Computed values

formula	functional	remark	energy of substitutional C relative to the lowest-energy C configuration there [eV]	relative stability of the C interstitial (energy above the lowest-energy C state there) [eV]
C diffusion in fcc Au (bulk)	RPBE	the same calculation in r2SCAN missed its lab check	0.56	0.00
C diffusion along the Σ5 (001) twist grain boundary in bcc Mo	r2SCAN	this method missed its lab check	2.29	0.00